First-principles data

With PBEsol, we obtain for Mg2Cd3ZnTe6 [P-4m2] a θ_D from elastic constants of 173.6 K. Calculations on CaFeOTe [P21/m] with PET-OMat-S+D3(BJ) (machine-learned potential) yield a θ_D from elastic constants of 355.9 K. With PET-OMat-S+D3(BJ) (machine-learned potential), we obtain for GaAl4Sb5 [Cm] a θ_D from elastic constants of 270.2 K. Calculations on YInCO [P63mc, hexagonal] with HSE06 yield a θ_D from elastic constants of 469.4 K. With PBEsol, we obtain for WCuAl2 [I4/mmm] a θ_D from elastic constants of 375.9 K. With LDA, we obtain for Y2SiS [P4/mmm, tetragonal] a θ_D from elastic constants of 415.1 K. Calculations on FeRu2In [R-3m, rhombohedral] with MACE-MPA-0 (machine-learned potential) yield a θ_D from elastic constants of 367.0 K. Calculations on KIrS2 [P63/mmc, hexagonal] with PBEsol yield a θ_D from elastic constants of 315.0 K. With MACE-MPA-0+D3(BJ) (machine-learned potential), we obtain for Lu2TaNbO8 [P2, monoclinic] a θ_D from elastic constants of 396.8 K. With PBEsol, we obtain for FeB-type titanium monosilicide a θ_D from elastic constants of 664.7 K. Calculations on TaRu2Pt [I-4m2, tetragonal] with PBEsol yield a θ_D from elastic constants of 438.8 K. With SevenNet-0 (machine-learned potential), we obtain for La6AlInC2 [Fm-3m, cubic] a θ_D from elastic constants of 204.7 K. Calculations on HgBe5S3Se3 [P3m1] with PBEsol yield a θ_D from elastic constants of 399.5 K. With PBEsol, we obtain for Pb5Se4Te [Immm, orthorhombic] a θ_D from elastic constants of 199.1 K. With r2SCAN, we obtain for NaICl6 [R-3, rhombohedral] a θ_D from elastic constants of 173.6 K. Calculations on BaLa2HfO6 [R3, rhombohedral] with PBEsol yield a θ_D from elastic constants of 307.9 K. With PBEsol, we obtain for KLi2SbS4 [I-42m, tetragonal] a θ_D from elastic constants of 267.2 K. With PBEsol, we obtain for In2Ga2NSb3 [Pmm2, orthorhombic] a θ_D from elastic constants of 216.6 K. Calculations on KHI2 [P63/mmc, hexagonal] with PBEsol yield a θ_D from elastic constants of 66.14 K. Calculations on NbVN2 [Pmm2, orthorhombic] ((1,1) superlattice) with HSE06 yield a θ_D from elastic constants of 911.0 K. Calculations on MgSnN2 [Cm] with PBEsol yield a θ_D from elastic constants of 466.9 K. With PBEsol, we obtain for ZrInSeS [R3m] a θ_D from elastic constants of 234.4 K. Calculations on Pb3CdTeS3 [Pmmm, orthorhombic] with PBEsol yield a θ_D from elastic constants of 208.5 K. Calculations on Ru5Cu3 [Amm2, orthorhombic] with PBEsol yield a θ_D from elastic constants of 396.0 K. With PBEsol, we obtain for LuTlSSe [P-6m2] a θ_D from elastic constants of 209.8 K. With HSE06, we obtain for CaZrBi2 [R-3m, rhombohedral] a θ_D from elastic constants of 209.9 K. Calculations on WMoRh2 [Pmmm] with HSE06 yield a θ_D from elastic constants of 483.7 K. With PBEsol, we obtain for BaSrPd2Al4 [Amm2, orthorhombic] a θ_D from elastic constants of 292.6 K. With HSE06, we obtain for RbIn2 [Imma] a θ_D from elastic constants of 142.2 K. With PBEsol, we obtain for BaSrSTe [R3m, rhombohedral] a θ_D from elastic constants of 227.9 K. With PBEsol, we obtain for HfSnO4 [P21/c, monoclinic] a θ_D from elastic constants of 492.1 K. With PBEsol, we obtain for Ta2ZnC [R-3m, rhombohedral] a θ_D from elastic constants of 379.4 K.